Computed values

formula, case, method, "shortest Zr–Te separation, defect charge +2 [Å]", "Zr off-site displacement, q = +2 [Å]", "shortest Zr–Te separation, defect charge +1 [Å]", "Zr off-site displacement, q = +1 [Å]", "shortest Zr–Te separation, defect charge 0 [Å]", "Zr off-site displacement, q = 0 [Å]"
zinc-blende CdTe, Zr incorporated on the Cd sublattice, HSE06, 2.75, 0.08, 2.82, 0.09, 2.84, 0.05